fluorite calcium fluoride, N_F | HSE (remark: a charge may not be stable; the carriers may be the host's own; a further charge may be stable) | most positive thermodynamically stable charge state: 4 e
Ti on an outer site of S in free-standing monolayer TiS3 | dielectric-dependent range-separated hybrid r2SCAN | maximum stable defect charge q_max: 2 e | minimum stable defect charge q_min: -1 e
alpha-beryllium oxide, Zn_i | HSE (remark: a lower state may be missing; a further charge may be stable; the guest may have taken a host atom's site; this method missed its lab check) | most positive thermodynamically stable charge state: 2 e
anatase (titanium dioxide), Mn_i | r2SCAN with HSE06 band edges (remark: a lower state may be missing; the carriers may be the host's own; a charge may not be stable; a further charge may be stable) | most positive thermodynamically stable charge state: 6 e
monoclinic hafnium oxide, Cu_Hf | DD-RSH-CAM (remark: the carriers may be the host's own; a charge may not be stable; a further charge may be stable; this method missed its lab check) | most positive thermodynamically stable charge state: 3 e
wurtzite CdS in P63mc, interstitial Ru | HSE (remark: a lower state may be missing; a charge may not be stable; this method missed its lab check) | most positive thermodynamically stable charge state: 3 e
α-germanium, Fe_i | r2SCAN with HSE06 band edges (remark: a lower state may be missing; a further charge may be stable; this method missed its lab check) | most positive thermodynamically stable charge state: 1 e | lowest stable charge state q: 0.00 e
bixbyite indium oxide, Hf_In, on the 24d site with 6 O neighbours at a mean 2.19 Å | DD-RSH-CAM (remark: a further charge may be stable; this method missed its lab check) | most positive thermodynamically stable charge state: 1 e | lowest stable charge state q: 0.00 e
ZrO2 in P42/nmc, interstitial Mg | r2SCAN with HSE06 band edges (remark: a lower state may be missing; a further charge may be stable) | most positive thermodynamically stable charge state: 2 e | lowest stable charge state q: 0.00 e
yttrium aluminum garnet (YAG), Sb_Y | r2SCAN with HSE06 band edges (remark: a further charge may be stable) | most positive thermodynamically stable charge state: 2 e | lowest stable charge state q: 0.00 e
HZO in P-1, Al_Hf, an ordered alloy | HSE (remark: not checked against measurements) | most positive thermodynamically stable charge state: 1 e | lowest stable charge state q: -1 e
B-niobium pentoxide in C2/c, Y_Nb | DD-RSH-CAM (remark: a further charge may be stable) | most positive thermodynamically stable charge state: 0.00 e | lowest stable charge state q: -2 e
rhombohedral molybdenum disulfide, C_Mo | r2SCAN+rVV10 with HSE06 band edges | most positive thermodynamically stable charge state: 0.00 e | lowest stable charge state q: -2 e
rhombohedral germanium telluride, Re_Ge | HSE (remark: a charge may not be stable; this method missed its lab check) | most positive thermodynamically stable charge state: 2 e
Si2CN4 in Aea2, interstitial As | DD-RSH-CAM (remark: a lower state may be missing; a further charge may be stable; this method missed its lab check) | most positive thermodynamically stable charge state: 3 e
zinc-blende ZnSe in F-43m, C_i | HSE (remark: a lower state may be missing; a charge may not be stable; this method missed its lab check) | most positive thermodynamically stable charge state: 3 e
α-tin monoxide in P4/nmm, H_O | r2SCAN+rVV10 with HSE06 band edges (remark: a further charge may be stable; this method missed its lab check) | most positive thermodynamically stable charge state: 1 e | lowest stable charge state q: 0.00 e
hexagonal indium nitride, Cr_In | r2SCAN with HSE06 band edges (remark: a further charge may be stable; this method missed its lab check) | most positive thermodynamically stable charge state: 3 e | lowest stable charge state q: 0.00 e
rutile magnesium fluoride in P4_2/mnm, H_F | DD-RSH-CAM | most positive thermodynamically stable charge state: 2 e | lowest stable charge state q: 0.00 e
2H-aluminum nitride, W_Al | DD-RSH-CAM | most positive thermodynamically stable charge state: 3 e | lowest stable charge state q: -2 e
hexagonal boron nitride, In_B | DD-RSH-CAM (remark: a further charge may be stable) | most positive thermodynamically stable charge state: 1 e | lowest stable charge state q: -2 e
tetragonal lead titanate in P4mm, Cl_i | DD-RSH-CAM (remark: a lower state may be missing; a charge may not be stable; a further charge may be stable; this method missed its lab check) | most positive thermodynamically stable charge state: 3 e
diamond cubic silicon in Fd-3m, Rh_Si | DD-RSH-CAM | most positive thermodynamically stable charge state: 1 e | lowest stable charge state q: -1 e
B-tantalum pentoxide, Na_i | HSE (remark: a lower state may be missing; a further charge may be stable; this method missed its lab check) | most positive thermodynamically stable charge state: 1 e | lowest stable charge state q: 0.00 e